Simulation summary

CoPd₂Ni intermetallic (Cmmm); EAM (force field); VRH shear modulus G: 56.33 GPa; polycrystalline Young's modulus (Hill): 152.5 GPa; polycrystalline Poisson's ratio ν (Hill average): 0.354; longitudinal sound velocity v_l (polycrystalline): 4.885 km/s; v_t (polycrystal): 2.324 km/s; Debye temperature Θ_D from the average sound velocity: 329.7 K
Zn₃Mn intermetallic (Pm3̄m), lattice parameters set to Ni₃Mn values; SevenNet-0 (machine-learned potential); VRH shear modulus G: 51.05 GPa; polycrystalline Young's modulus (Hill): 143.5 GPa; C11: 285.2 GPa; C12: 236.7 GPa; C44: 83.53 GPa; polycrystalline Poisson's ratio ν (Hill average): 0.405
Hf3CN2 (C2/m); PET-MAD-S 1.6 (machine-learned potential); VRH shear modulus G: 156.3 GPa; polycrystalline Young's modulus (Hill): 379.2 GPa; polycrystalline Poisson's ratio ν (Hill average): 0.213; longitudinal sound velocity v_l (polycrystalline): 5.670 km/s; v_t (polycrystal): 3.422 km/s; Debye temperature Θ_D from the average sound velocity: 492.9 K
RuCo₃ intermetallic (Pm3̄m); MACE-MPA-0 (machine-learned potential); VRH shear modulus G: 112.2 GPa; polycrystalline Young's modulus (Hill): 285.2 GPa; C11: 315.9 GPa; C12: 152.8 GPa; C44: 139.1 GPa; polycrystalline Poisson's ratio ν (Hill average): 0.271
S (Pm3̄m); PET-OMAD-S (machine-learned potential); VRH shear modulus G: 19.60 GPa; polycrystalline Young's modulus (Hill): 54.63 GPa; C11: 133.8 GPa; C12: 61.75 GPa; C44: 12.72 GPa; vs expt.: S (Fddd): Young's modulus = 19.5 GPa; S (orthorhombic, Fddd): shear modulus = 5.3 GPa (single crystal, 298 K, isotropic aggregate value)
Al₃PAs₂ (Imm2); GFN1-xTB (tight binding); VRH shear modulus G: 31.73 GPa; polycrystalline Young's modulus (Hill): 82.44 GPa
ScPb2AsO6 (P4/mmm); MACE-MPA-0 (machine-learned potential); VRH shear modulus G: 65.65 GPa; polycrystalline Young's modulus (Hill): 169.7 GPa; C11: 227.5 GPa; C12: 101.2 GPa; C13: 81.49 GPa; C33: 243.2 GPa
In₂AlAs₃ (indium aluminum arsenide) (P3m1); SevenNet-0 (machine-learned potential); VRH shear modulus G: 21.01 GPa; polycrystalline Young's modulus (Hill): 55.23 GPa; C11: 82.61 GPa; C12: 37.14 GPa; C13: 31.74 GPa; C33: 80.35 GPa
CdZn2Ga2O6 (R3m); SevenNet-0 (machine-learned potential); VRH shear modulus G: 33.81 GPa; polycrystalline Young's modulus (Hill): 94.05 GPa; C11: 185.7 GPa; C12: 131.1 GPa; C13: 102.1 GPa; C33: 255.7 GPa
MgLu₂Ta intermetallic (Fm3̄m); MACE-MPA-0 (machine-learned potential) (remark: doubtful: the cell is unstable against strain in DFT); VRH shear modulus G: 20.37 GPa; polycrystalline Young's modulus (Hill): 54.74 GPa; C11: 66.06 GPa; C12: 54.58 GPa; C44: 44.06 GPa; polycrystalline Poisson's ratio ν (Hill average): 0.344
BaSnRu₂O₆ (barium tin ruthenium oxide) (Imm2); SevenNet-0 (machine-learned potential); VRH shear modulus G: 37.72 GPa; polycrystalline Young's modulus (Hill): 101.7 GPa
SnHf₂GeO₈ (Cmm2); MACE-MPA-0 (machine-learned potential); VRH shear modulus G: 97.13 GPa; polycrystalline Young's modulus (Hill): 249.1 GPa; polycrystalline Poisson's ratio ν (Hill average): 0.282; longitudinal sound velocity v_l (polycrystalline): 6.379 km/s; v_t (polycrystal): 3.513 km/s; Debye temperature Θ_D from the average sound velocity: 510.7 K
InGa4Sb5 (Imm2); SevenNet-l3i5 (machine-learned potential); VRH shear modulus G: 16.33 GPa; polycrystalline Young's modulus (Hill): 40.70 GPa
W4Se7Te (Cm); PET-OMat-S+D3(BJ) (machine-learned potential); VRH shear modulus G: 35.12 GPa; polycrystalline Young's modulus (Hill): 86.59 GPa; polycrystalline Poisson's ratio ν (Hill average): 0.233
orthorhombic CaCl2 (Pnnm); GGA-PBEsol; VRH shear modulus G: 12.35 GPa; polycrystalline Young's modulus (Hill): 31.13 GPa; polycrystalline Poisson's ratio ν (Hill average): 0.261; longitudinal sound velocity v_l (polycrystalline): 4.117 km/s; v_t (polycrystal): 2.343 km/s
Cs₂NaAlCl₆ (cesium sodium aluminum chloride) (Fm3̄m); GGA-PBEsol; VRH shear modulus G: 13.93 GPa; polycrystalline Young's modulus (Hill): 34.98 GPa; C11: 44.13 GPa; C12: 13.70 GPa; C44: 13.14 GPa